{"compound": "monoclinic BaCuSn(110)", "space_group": "No. 12", "system": "d_slab = 8.3 Å", "method": "optB86b-vdW", "calculated electronic band gap [eV]": 0.00}
{"compound": "tetragonal MgZnSi2N4", "space_group": "No. 82", "method": "M06-2X", "calculated electronic band gap [eV]": 7.48}
{"compound": "monoclinic Hf3Ti2S5Se5", "space_group": "No. 8", "system": "isolated sheet, 1L nanosheet", "method": "HSE12", "calculated electronic band gap [eV]": 1.16}
{"compound": "orthorhombic AgCu2In4", "space_group": "No. 42", "method": "DFT (LDA)", "calculated electronic band gap [eV]": 0.00}
{"compound": "tetragonal Zr4Ag(110)", "space_group": "No. 87", "system": "d_slab = 15.1 Å", "method": "DFT (LDA)", "calculated electronic band gap [eV]": 0.00}
{"compound": "rhombohedral Pt2AuCu(11-20)", "space_group": "No. 166", "system": "d_slab = 12.4 Å", "method": "HISS", "calculated electronic band gap [eV]": 0.00}
{"compound": "rhombohedral MnIr2Al4", "space_group": "No. 166", "method": "rev-vdW-DF2", "calculated electronic band gap [eV]": 0.00}
{"compound": "cubic RuPdZnGa", "space_group": "No. 216", "method": "DFT-HSE06", "calculated electronic band gap [eV]": 0.00}
{"compound": "monoclinic NaAuSe2(010)", "space_group": "No. 14", "system": "d_slab = 4.2 Å", "method": "HISS", "calculated electronic band gap [eV]": 2.44}
{"compound": "NbPd2", "space_group": "I4/mmm", "system": "(110) surface, 7.1 Å film", "method": "DFT-HSE06", "calculated electronic band gap [eV]": 0.00}
{"compound": "LiErS2", "space_group": "R-3m", "system": "(11-20) surface, 3.9 Å film", "method": "PBEsol+SOC", "calculated electronic band gap [eV]": 0.28}
{"compound": "monoclinic Pb5SnS6(110)", "space_group": "No. 10", "system": "d_slab = 10.8 Å", "method": "DFT-HSE06", "calculated electronic band gap [eV]": 1.16}
{"compound": "monoclinic FePt3Ga(001)", "space_group": "No. 15", "system": "d_slab = 4.4 Å", "method": "DFT-PBEsol", "calculated electronic band gap [eV]": 0.00}
{"compound": "LaIr2Al2", "space_group": "P4/nmm", "system": "(100) surface, 12.8 Å film", "method": "DFT-HSE06", "calculated electronic band gap [eV]": 0.00}
{"compound": "tetragonal Y2Ge3N4O3(100)", "space_group": "No. 113", "system": "d_slab = 11.7 Å", "method": "DFT-PBEsol", "calculated electronic band gap [eV]": 2.06}
{"compound": "hexagonal BaCaS2", "space_group": "No. 194", "method": "DFT-PBEsol", "calculated electronic band gap [eV]": 1.89}